PBE predicts that the zincblende MgSe (110) surface (slab thickness = 4.2 Å) has a calculated band gap E$_{g}$ of 3.09 eV. Experimentally, bulk MgSe (zincblende, F-43m) has a band gap of 4.0 eV.

LDA gives the (111) surface of antifluorite Li2S (Fm-3m) (13.1 Å film) a calculated lowest direct band-gap energy E$_{dir}$ of 3.521 eV.

MACE-MPA-0 (machine-learned potential) gives a neutral P interstitial in Ga3Al3P5As (P1) (24-atom cell, from the pure elements) a defect formation enthalpy ΔH$_{f}$ of 2.89 eV.

PBE predicts that the (110) surface of Na2CdSi (F-43m) (9.9 Å film) has a workfunction of 2.70 eV.

PBEsol predicts that Si$_{2}$CGe (No. 156) has an electronic density of states near the Fermi level (within about 0.4 eV) of 0.215 states/eV per atom.

rVV10 gives SiGeO$_{4}$ (No. 1) (remark: doubtful: it includes the strain energy of another functional's geometry) a mixing enthalpy with respect to P1 SiO$_{2}$ and P1 GeO$_{2}$ of 13.81 meV/atom.

r2SCAN+D3(BJ)-ATM gives an atomically thin sheet of CuHFCl (No. 160) (number of layers: 2) a cleaving energy of 0.90 J m⁻².

PET-OMAD-S (machine-learned potential) predicts that the (100) surface of MgZn2SeTe2 (Imm2) (4.3 Å film) has a γ$_{surf}$ of 0.28 J m⁻².

PBEsol predicts that the Al$_{5}$P$_{4}$As (100) surface (No. 82) (slab thickness = 4.4 Å) has a mean nearest-neighbor separation of 2.316 Å, a slab thickness d between the centres of the outermost atoms of 3.114 Å and a separation of the closest pair of atoms of 2.271 Å.

PBE predicts that Li2InGaSe4 (Pm) has a cell volume per atom of 25.6 Å3/atom.

PET-OMat-S (machine-learned potential) predicts that a neutral Si vacancy (next to 2 Ge and 2 Si) in Ge2Si (C2/m) (36-atom cell, Si-rich) has a defect formation enthalpy ΔH$_{f}$ of 2.38 eV.

optB86b-vdW gives Ge$_{3}$Si (No. 156) (remark: doubtful: it includes the strain energy of another functional's geometry) a formation energy of 0.04 eV per atom.

PBE gives Ga4AlP5 (Imm2) a cell volume per atom of 20.9 Å3/atom.

PBE gives a neutral vacancy on the Cd sublattice (V$_\text{Cd}$) (site 1 of 3) in Cd$_{3}$Zn$_{2}$S$_{3}$Se$_{2}$ (No. 8) (30-atom simulation cell) (remark: doubtful: the moment doesn't fit the electron count, so bands are partly filled on this k-mesh) a net magnetic moment of the simulation cell (spin only) of 0.679 μB and a largest local spin magnetic moment μ$_{spin}$ of 0.157 μB.

PBE predicts that ScAlN$_{2}$ (No. 12) has a lattice parameter a of 15.85 Å, a unit cell dimension b of 3.050 Å and a cell parameter along the c axis of 5.316 Å.

PET-OMat-S (machine-learned potential) predicts that Al$_{6}$As$_{4}$BiSb (No. 21) has a B$_{0}$ of 57 GPa.

SevenNet-l3i5 (machine-learned potential) predicts that a neutral Ta vacancy (3-fold site) in Ta2NbCN2 (P1) (36-atom cell, from the pure elements) has a defect formation enthalpy ΔH$_{f}$ of 4.04 eV.

PBEsol predicts that a neutral vacancy on the Mo sublattice (V$_\text{Mo}$) (site 1 of 2) in WMoN$_{2}$ (No. 156) (32-atom simulation cell) has a mean outward displacement of first-shell atoms from the defect site of 0.018 Å and a maximum displacement of a host atom from its unrelaxed position of 0.167 Å.

r2SCAN gives the (100) surface of Al2O3 (Pbcn) (10.6 Å film) an E$_{vac}$ − E$_{CBM}$ of 1.76 eV. In experiments on Al2O3 (phase not stated), the electron affinity is 1.92 eV.

MACE-MPA-0 (machine-learned potential) predicts that the Cu$_{2}$GaAlO$_{4}$ (10$\bar{1}$0) surface (No. 164) (slab thickness = 12.6 Å) has a γ$_{surf}$ of 0.74 J m⁻².

r2SCAN+D3(BJ) gives an atomically thin sheet of alpha-Bi$_{2}$Te$_{3}$ (number of layers: 2) an E$_{vac}$ − E$_{CBM}$ of 4.38 eV. Measurements on Bi2Te3 (R-3m) find an electron affinity of 5.2 eV.

PBE gives Mg$_{2}$WMoO$_{8}$ (No. 5) (remark: doubtful) a hole effective mass (harmonic mean over directions) of 1.440 mₑ.

PBEsol predicts that the CsRbO$_{2}$ (100) surface (No. 44) (slab thickness = 4.2 Å) has an E$_{vac}$ − E$_{VBM}$ of 1.97 eV.

PBEsol predicts that an In-for-Co substitution (In$_\text{Co}$) in CoRh$_{2}$O$_{4}$ (No. 141) (1 in every 4 substituted) has a substitutional energy of -0.63 eV.